zinc-blende GaAs in F-43m, Si on As's site, charge -1, no free-carrier scattering
functional: r2SCAN + T-matrix and Boltzmann transport
remark: this method missed its lab check on dopants that give free carriers; the defect's scattering is probably a little low
defect concentration at which κ$_{latt}$(300 K) is 10% below its defect-free value: 6e+19 cm⁻³
defect concentration at which κ$_{latt}$(300 K) is 50% below its defect-free value: 9.8e+20 cm⁻³

amorphous indium zinc oxide with an atomic In:Zn ratio of 1:2, In atom (with a share of the trapped electrons; neighbours O at 2.08, 2.09 and 2.14 Å; nearest metal Zn at 2.77 Å; 1.24 Å from the defect) at an O vacancy (charge 0; the missing O was bonded to 3 In and 1 Zn; nearest metals In at 1.2 Å, Zn at 2.1 Å, In at 2.3 Å, In at 3.1 Å and In at 3.2 Å)
functional: r2SCAN ΔSCF
remark: not checked against measurements; a learned potential made the glass; the structure isn't a minimum in HSE06
In 3d core-level binding energy shift relative to the In average in the defect-free film: -0.52 eV

the product complex of the gas-phase silylation Rh(C2H4)2(acac) + Si2H6 → Rh(C2H4)2(SiH3) + SiH3OC(CH3)(CHC(CH3)(O)), singlet; acac: acetylacetonate
functional: ωB97X-D3(BJ)
separation of the silicon and oxygen atoms between which the reaction forms a bond: 1.78 Å
Mayer bond index of the Si-O bond that the reaction creates: 1.55

monoclinic HfO$_{2}$ in P2$_{1}$/c, Hf monovacancy (VHf), spin state with total moment 0 μB for defect charge 0 and 1 μB for defect charge -1
functional: HSE06 hybrid DFT
(−1/0) CTL above the VBM: 1.99 eV
(−1/0) CTL below the CBM: 3.73 eV